unterminated amorphous InGaZnO4, reaction ZrCl4 → ZrCl3* + Cl* (dissociative adsorption), cell area 1.16 nm²
functional: r2SCAN+rVV10
remark: one patch of a glass that a learned potential made; charges from the smooth valence density
total Bader charge of the atoms that came from the gas (at the transition state): 0.01 e
total Bader charge of the atoms that came from the gas (with the products adsorbed): 0.04 e

amorphous ternary oxide containing indium and zinc in a mole ratio of 2 to 1, In atom (neighbours O at 2.05, 2.12, 2.15 and 2.22 Å; H at 1.89 Å; nearest metal In at 3.13 Å; 1.89 Å from the defect) at an O vacancy holding one H (charge +1; as H on metal; the missing O was bonded to 3 In and 1 Zn; nearest metals In at 2.0 Å, Zn at 2.2 Å, In at 2.2 Å, In at 2.7 Å and Zn at 3.3 Å)
functional: LAK ΔSCF on r2SCAN geometries
remark: not checked against measurements; a learned potential made the glass; without the cell's charged background, about 0.2 eV higher per unit of positive charge
core-level In 3d binding-energy shift (relative to its element's mean in the defect-free film): 0.10 eV

amorphous ternary oxide containing gallium and zinc in a mole ratio of 1 to 2, Zn atom (bonded to 4 O; 3.72 Å from the defect) at an O vacancy holding one H (charge +1; as H on metal; the missing O was bonded to 2 Ga and 1 Zn; nearest metals Ga at 2.1 Å, Zn at 2.3 Å, Ga at 2.4 Å, Ga at 3.0 Å and Zn at 3.2 Å)
functional: r2SCAN
remark: such values missed their lab check; a learned potential made the glass; includes a lasting rearrangement of the glass
quadrupole coupling C_Q of ⁶⁷Zn: 32.5 MHz
field-gradient asymmetry η: 0.53

α-cristobalite SiO2(101) with 4.9 single silanols per nm², band of the Al-C stretch of CH3 bonded to Al (mixed with the antisymmetric Al-O stretch of O bonded to two Al and C; one mode per cell) at the reacting site after the step O-SiMe3* + [AlMe2(OiPr)]2 → O-Al2Me3(OiPr)2* + SiMe4 (earlier: SiMe3(NMe2) binds at O-H and loses NMe2 as HNMe2), 1.6 nm² cell
functional: rev-vdW-DF2
remark: not checked against measurements; the product may have lower forms; less sure, as it couples to atoms that were held
infrared intensity (per cell, field normal to the surface): 1.8 km/mol

HfO4Si (space group I41/amd), Cu_Hf center, μ_tot(q = 0) = 3 μB, μ_tot(q = -1) = 2 μB
functional: DD-r2SCAN
remark: the same atoms are lower as another defect; the spin is unsure; such values missed their lab check
vertical emission energy if radiative (electron capture at charge 0): 5.46 eV
vertical photoionization energy (electron release from charge -1): 8.01 eV
vertical emission energy if radiative (hole capture at charge -1): 0.58 eV
vertical photoionization energy (hole release from charge 0): 3.12 eV

reaction Ir(acac)(CO)2* → Ir(CH3C(O)CC(CH3)O)(CO)2* + H* on Ir(211) precovered with 1.6 acac per nm², 1.82 nm² cell, acac: acetylacetonate
functional: optB88-vdW//rev-vdW-DF2
remark: the same calculation in rev-vdW-DF2 missed its lab check on clean surfaces' barriers; the layer has a lower arrangement that the search missed; the layer rearranges into a higher form than its reference, and a lower one may exist; the search may have missed a lower arrangement of the layer
energy of the transition state relative to the gas-phase reactant: -2.94 eV
energy of the transition state less that on the clean surface, both relative to the gas: 0.19 eV

amorphous ternary oxide containing indium and gallium in a mole ratio of 3 to 1, O atom (neighbours Ga at 1.82 Å (which has 4 O), In at 2.23 Å (5 O), In at 2.24 Å (5 O)), quenched, defect-free, sample ID 3, 1 eV broadening applied, energy calibrant: measured ZnO peak
functional: r2SCAN with a full core hole
remark: not checked against measurements; a learned potential made the glass
peak cross-section of the O K-edge absorption (1st of 3 peaks): 1.02 Mb
peak cross-section of the O K-edge absorption (2nd of 3 peaks): 0.90 Mb
peak cross-section of the O K-edge absorption (3rd of 3 peaks): 0.38 Mb

amorphous ternary oxide containing indium and gallium in a mole ratio of 1 to 2, Ga atom (bonded to 4 O; 3.92 Å from the defect) at an O vacancy holding one H (charge +1; as H on metal; the missing O was bonded to 1 In and 2 Ga; nearest metals Ga at 1.7 Å, In at 2.2 Å, Ga at 2.4 Å, In at 3.2 Å and Ga at 3.6 Å)
functional: r2SCAN
remark: such values missed their lab check; a learned potential made the glass
quadrupole coupling C_Q of ⁷¹Ga: 18.4 MHz
field-gradient asymmetry η: 0.69